Simulation summary

When a 2D slab of HfSeTe (Cm, no. 8) (1 monolayer) is calculated with HSE06+D3(BJ), the ionization potential is 5.10 eV.
We ran PET-OMat-S+D3(BJ) (machine-learned potential) on Te-site P (P_Te) in stannite Cu2CdSnTe4 (1 out of 16) and found that its substitution energy is 0.40 eV.
When Hf3Ti2Se8Te2 (Cm) is calculated with rVV10, the cell volume per atom is 25.9 Å3/atom.
When the (100) surface of YBiSe (P4/nmm) (10.6 Å film) is calculated with hybrid DFT (HSE06), the electron work function is 4.71 eV.
We ran DFT (r2SCAN) on the (001) surface of Zn2ZrF8 (C2/m) (4.3 Å film) and found that its CBM depth below vacuum is 3.14 eV.
When the (100) Mg3S2Se surface (Immm, no. 71) (film thickness 9.3 Å) is calculated with HSE12s, the calculated direct band gap is 2.130 eV.
When the (11-20) CoPt2Ni2Si4 surface (P3m1, no. 156) (film thickness 3.9 Å) is calculated with DFT (r2SCAN), the mean nearest-neighbor separation is 2.253 Å, the slab thickness between the outermost nuclei is 2.582 Å and the shortest interatomic contact is 2.169 Å.
When the (100) FeCo8 surface (I4/mmm, no. 139) (film thickness 3.7 Å) is calculated with DFT (r2SCAN), the net magnetization is 2.01 μ_B/atom.
We ran DFT (r2SCAN) on a neutral H interstitial in PtSeTe (C2/m) (36-atom cell, from the pure elements) (remark: doubtful: it includes the strain energy of another functional's geometry) and found that its defect formation energy is 0.64 eV.
When a neutral missing Cu atom (v_Cu) in Pd2CuIn (P4/mmm, no. 123) (supercell of 32 atoms) is calculated with hybrid DFT (HSE06), the electronic DOS in a window of about ±0.4 eV centered on the Fermi energy is 0.199 states/eV per atom.
When sodium peroxide (P6_3/mmc, no. 194) is calculated with DFT (PBEsol), the calculated band gap Eg is 1.77 eV.
We ran DFT (PBEsol) on the (100) CaPd2Sb surface (Pnma, no. 62) (film thickness 11.3 Å) and found that its electron work function is 4.39 eV.
When the (110) Pt10GeSi4 surface (C2/m, no. 12) (film thickness 10.7 Å) is calculated with DFT (r2SCAN), the electron work function is 5.06 eV.
We ran DFT (PBEsol) on the (100) surface of AgCuSn (I4/mmm) (8.2 Å film) (remark: doubtful: the cells may differ in a second way, such as a distortion that only some of them made, so their differences needn't come from the stated change) and found that its electronic DOS in a window of about ±0.2 eV centered on the Fermi energy is 0.385 states/eV per atom.
We ran PET-OMAD-S (machine-learned potential) on the (001) Pt3Cu4 surface (C2/m, no. 12) (film thickness 12.2 Å) and found that its surface energy σ is 2.14 J m⁻².
When Ba4ZrTa3O12 (R-3m, no. 166) is calculated with DFT (r2SCAN), the ΔEf is -3.19 eV/atom.